Computed values

r²SCAN+U run on Na₂Ni₃(PO₄)₂(OH)₂ (C2/m) finished: total magnetic moment per atom = 0.00 μB/atom
r²SCAN+U run on Ca₃MgFe₂(CO₃)₆ (P1̄) finished: total magnetic moment per atom = 0.00 μB/atom
r²SCAN+U run on K₂CoF₄ (C2/m) finished: total magnetic moment per atom = 0.00 μB/atom
r2SCAN meta-GGA run on Li₂Cu₂O(SO₄)₂ (P4₂) finished: total magnetic moment per atom = 0.00 μB/atom
r²SCAN+U run on Tl₂U₃MoO₁₂ (C2/m) finished: total magnetic moment per atom = 0.11 μB/atom
r2SCAN meta-GGA run on LaCoN3 (P-1) finished: total magnetic moment per atom = 0.00 μB/atom
r²SCAN+U run on NiMnTeO₆ (P4₂nm) finished: total magnetic moment per atom = 0.56 μB/atom
r2SCAN meta-GGA run on LiSr₃IrO₆ (C2/c) finished: total magnetic moment per atom = 0.00 μB/atom